The band of the antisymmetric deformation of SiH3 bonded to Ge (2 modes per cell) at the reacting site before the step SiH3* → SiH* + H2(g) (at two bonded surface atoms (Ge-SiH3 and Ge-H)) on otherwise hydrogen-covered silicon (110) face (A_cell = 1.3 nm²) was studied in GGA-PBEsol, where its intensity-weighted harmonic frequency ΣI_iω_i/ΣI_i equals 884 cm^-1.
Within GGA-PBEsol, the band of the symmetric C-H stretch of CH3 bonded to O (2 modes per cell) at the reacting site after the step O-H* + SiPh(OMe)3 → O-SiPh(OMe)2* + MeOH on amorphous SiO2 with 4.1 OH/nm² (A_cell = 1.5 nm²) (remark: such values missed their lab check in r2SCAN+rVV10; one small patch, and a learned potential made the glass; the product may have lower forms) is found to have an intensity-weighted harmonic frequency ΣI_iω_i/ΣI_i of 2926 cm^-1.
The band of the symmetric N-C stretch of CH3 bonded to N (mixed with the rock of CH3 bonded to N; one mode per cell) at the reacting site after the step N-H* + SiMe3(NMe2) → N-SiMe2(NMe2)* + CH4 on β-Si3N4(0001) surface terminated with 6.0 NH2 and 6.0 NH per nm² (A_cell = 1.5 nm²) was studied in GGA-PBEsol (remark: such values missed their lab check in r2SCAN+rVV10; the product may have lower forms), where its harmonic frequency equals 979 cm^-1.